rVV10 gives C₁₈H₁₀F₃NO₆S₄ (P1̄) a lowest optical phonon at the zone centre (negative if imaginary) of 22.23 cm⁻¹. DFT (PBEsol) gives ZnS (P3m1) a lowest optical phonon at the zone centre (negative if imaginary) of 12.94 cm⁻¹. PET-OMat-S (machine-learned potential) predicts that Ag₃Ir₂Co₅ (P3m1) has a lowest optical phonon at the zone centre (negative if imaginary) of 22.36 cm⁻¹. r²SCAN+D3(BJ) gives C₂₂H₁₈N₂O₂S₄ (P2₁/c) (pressurized to 2 GPa) a lowest optical phonon at the zone centre (negative if imaginary) of 27.44 cm⁻¹. SevenNet-l3i5 (machine-learned potential) gives HfTa₂NbC₃ (R3m) a lowest optical phonon at the zone centre (negative if imaginary) of 79.72 cm⁻¹. PET-MAD-S 1.6 (machine-learned potential) predicts that Nb₅Pt₃ (P4̄m2) has a lowest optical phonon at the zone centre (negative if imaginary) of 51.54 cm⁻¹. CHGNet 0.3.0 (machine-learned potential) gives GeSi₅ (P3̄m1) (uniaxial strain ε = -1% along [0001]) a lowest optical phonon at the zone centre (negative if imaginary) of 33.89 cm⁻¹. SevenNet-l3i5+D3(BJ) (machine-learned potential) gives C₄Cl₃CoO₄Ge (R3) (pressurized to 2 GPa) a lowest optical phonon at the zone centre (negative if imaginary) of 59.95 cm⁻¹. WC gives CaAgTe₂ (P4/mmm) a lowest optical phonon at the zone centre (negative if imaginary) of -37.71 cm⁻¹. DFT (LDA) predicts that AgGe₂P₃ (Imm2) has a lowest optical phonon at the zone centre (negative if imaginary) of 49.71 cm⁻¹. SevenNet-0 (machine-learned potential) gives Ca₂CdO₂I₂ (C2/m) a lowest optical phonon at the zone centre (negative if imaginary) of 37.67 cm⁻¹. PET-MAD-S 1.6+D3(BJ) (machine-learned potential) gives Ba₃As₂S₈ (P3̄m1) a lowest optical phonon at the zone centre (negative if imaginary) of -55.70 cm⁻¹. PET-OMAD-S (machine-learned potential) predicts that Cs2CaPbBr6 (Fm-3m) has a lowest optical phonon at the zone centre (negative if imaginary) of -30.36 cm⁻¹. MACE-MPA-0 (machine-learned potential) predicts that Co8Ru (I4/mmm) has a lowest optical phonon at the zone centre (negative if imaginary) of 137.7 cm⁻¹. PET-MAD-S 1.6 (machine-learned potential) predicts that Zn₂In₂GaGe (P1) (remark: doubtful) has a lowest optical phonon at the zone centre (negative if imaginary) of 46.30 cm⁻¹. PET-OMat-S (machine-learned potential) predicts that Ba₂SbSiAs (P2₁/m) has a lowest optical phonon at the zone centre (negative if imaginary) of 29.96 cm⁻¹. EAM (force field) predicts that Co₂Ag₂Ni (I4mm) has a lowest optical phonon at the zone centre (negative if imaginary) of 85.98 cm⁻¹. DFT (PBEsol) predicts that WMnAs (P4/nmm) (remark: not the ground state) has a lowest optical phonon at the zone centre (negative if imaginary) of 92.92 cm⁻¹. hybrid DFT (HSE06) predicts that CaYPt₂Ga (Imm2) has a lowest optical phonon at the zone centre (negative if imaginary) of 82.42 cm⁻¹. MACE-MPA-0 (machine-learned potential) predicts that PtCoSn (C2/m) has a lowest optical phonon at the zone centre (negative if imaginary) of 65.16 cm⁻¹. PET-OMat-S (machine-learned potential) predicts that V4W (I4/m) has a lowest optical phonon at the zone centre (negative if imaginary) of 157.0 cm⁻¹. PET-OMat-S (machine-learned potential) gives InAl5B2N8 (P3m1) a lowest optical phonon at the zone centre (negative if imaginary) of 63.44 cm⁻¹. MACE-MPA-0 (machine-learned potential) predicts that Ta₂Ir₅RuAl₄ (I4/mmm) has a lowest optical phonon at the zone centre (negative if imaginary) of 77.13 cm⁻¹. hybrid DFT (HSE06) gives TaZn₃ (P6̄m2) a lowest optical phonon at the zone centre (negative if imaginary) of 74.99 cm⁻¹.